DFT (r2SCAN) gives the Sc$_{\mathrm{Hf}}$ defect in trigonal HfNbWC$_{3}$ (No. 156) (1/4 substitution) a lattice constant a of 3.175 Å, a lattice constant c of 7.758 Å, a mean distance from the doped site to its 6 nearest neighbours of 2.289 Å and a change in volume per atom of 0.077 %.
optB88-vdW gives the (11-20) surface of Sr2Au2PAs (P-6m2) (4.4 Å film) (remark: doubtful: it includes the strain energy of another functional's geometry) a surface energy of 0.92 J/m2.
DFT (PBEsol) predicts that the cubic V$_{3}$Zn$_{2}$N (001) surface (No. 213) (9.7 Å slab) has a work function of 4.10 eV.
PET-MAD-S 1.6 (machine-learned potential) gives the (010) surface of In3Al2P5 (Cm) (6.1 Å film) a surface energy of 0.87 J/m2.
r2SCAN+D3(BJ)-ATM predicts that tetragonal Sr$_{5}$CaZn$_{4}$ (No. 123) has a volume of 32.3 Å³/atom.
r2SCAN+D3(BJ) gives the In$_{\mathrm{Mo}}$ defect in orthorhombic ZrMo$_{2}$VS$_{8}$ (No. 44) (1/4 substitution) a substitution energy of 4.42 eV.
PET-OMAD-S (machine-learned potential) predicts that the neutral V$_{\mathrm{Ti}}$ defect in hexagonal HfTiN$_{2}$ (No. 194) (32-atom supercell, referenced to the pure elements) has a formation energy of 3.85 eV.
hybrid DFT (HSE06) predicts that a neutral Mo vacancy in Ta2MoN3 (P-6m2) (24-atom cell, from the pure elements) (remark: doubtful: it includes the strain energy of another functional's geometry) has a formation energy of 0.85 eV.
hybrid DFT (HSE06) predicts that the Co$_{\mathrm{Pt}}$ defect in L12 Pt$_{3}$Sn (No. 221) (1/24 substitution) has a density of states within about 0.4 eV of the Fermi level of 0.215 states/eV per atom, a spin polarisation near the Fermi level of -17.09 % and a largest spin moment on one atom of 2.430 μB.
optPBE-vdW predicts that monoclinic V$_{4}$Co$_{5}$RhPt$_{2}$ (No. 8) has a density of states within about 0.4 eV of the Fermi level of 1.145 states/eV per atom and an energy of mixing from V2Rh3Pt and V2Co3Pt in the Cmmm structure of 5.693 meV/atom.
HSE03 gives monoclinic Zr$_{2}$In (No. 12) a density of states within about 0.2 eV of the Fermi level of 0.490 states/eV per atom.
DFT (PBEsol) predicts that the (110) surface of Ge2SnTe4 (C2/m) (7.7 Å film) has a work function of 4.65 eV.
DFT (r2SCAN) predicts that the neutral V$_{\mathrm{As}}$ defect (site 6 of 6) in monoclinic Ga$_{5}$Al$_{3}$As$_{6}$Sb$_{2}$ (No. 6) (32 atoms per supercell) has a mean outward shift of the defect site's first shell of neighbours of -0.169 Å and a largest shift of a host atom of 0.738 Å.
B3PW91 predicts that the Ba$_{\mathrm{Ca}}$ defect in K2NiF4-type dicalcium silicate (No. 139) (1/10 substitution) has a computed widest gap near the Fermi level of 6.226 eV and a computed gap between filled and empty levels of 6.226 eV.
MS-PBEl predicts that the neutral V$_{\mathrm{Te}}$ defect in hexagonal HfZrCTe (No. 186) (32 atoms per supercell) has a density of states within about 0.4 eV of the Fermi level of 0.318 states/eV per atom.
r2SCAN+rVV10 predicts that the (10-10) surface of BaCuO2 (P3121) (11.4 Å film) has a work function of 3.88 eV.